DFT results

CuCo4S8 (F-43m) / r2SCAN / magnetic moment 0.00 μB per atom